Computed values

PBEsol gives polar orthorhombic ZrO2 (7.5 GPa) an enthalpy relative to the P42/nmc phase of -1.740 meV/atom.